Simulation summary

orthorhombic MoNb<sub>5</sub> (Cmmm, orthorhombic), (010) slab, 6.8 Å thick film by DFT (PBEsol) → electronic DOS in a window of about ±0.2 eV centered on the Fermi energy 1.164 states/eV per atom
Mg4Co3RhSi2 (Amm2) by r2SCAN meta-GGA → average nearest-neighbor distance around Rh (CN = 3) 2.340 Å
orthorhombic CuAgBaS<sub>2</sub> (Cmme, orthorhombic) by r2SCAN meta-GGA (remark: doubtful) → electron effective mass m* 0.52 m_0
tetragonal Ni<sub>2</sub>Pd<sub>9</sub>Te (P4/mmm, tetragonal), neutral Pd on the Ni site, 24 atoms/cell by DFT (PBEsol) → electronic DOS in a window of about ±0.4 eV centered on the Fermi energy 1.297 states/eV per atom, spin polarization near the Fermi level -25.08 %, maximum local spin moment 0.791 Bohr magnetons
triclinic ordered Sc<sub>2</sub>Te<sub>1.75</sub>Se<sub>1.25</sub> (P1, triclinic) by LAK → theoretical band gap 0.64 eV
dhcp FeH, (11-20) slab, 3.9 Å thick film by MACE-MPA-0 (machine-learned potential) → surface formation energy 2.20 J/m^2
tetragonal PtTe (P4<sub>2</sub>/mmc, tetragonal), (101) slab, 13.6 Å thick film by HISS → theoretical band gap 0.80 eV; vs experiment: bulk PtTe (orthorhombic): band gap 0 eV (a metal, no gap)
monoclinic Ga<sub>2</sub>La<sub>5</sub> (C2/c, monoclinic), (001) slab, 8.7 Å thick film by HSE06 hybrid DFT (remark: doubtful: it includes the strain energy of another functional's geometry) → surface formation energy 0.78 J/m^2